First-principles data

NbMoSe4 (space group P-6m2) by GFN1-xTB (tight binding) → D(E) averaged from about 0.4 eV below to about 0.4 eV above E$_{F}$ 0.586 states/eV per atom
Ge$_{3}$SnSi$_{2}$N$_{8}$ (space group #166) by r2SCAN → formation energy per atom -0.2 eV per atom
Si$_{2}$CGe (space group #31), (1 0 0)-oriented surface, 5.1 Å film by r2SCAN → D(E) averaged from about 0.2 eV below to about 0.2 eV above E$_{F}$ 0.415 states/eV per atom
Li$_{4}$NH (space group #88), (1 1 0)-oriented surface, 5.1 Å film by r2SCAN → ionization potential (IP) 3.4 eV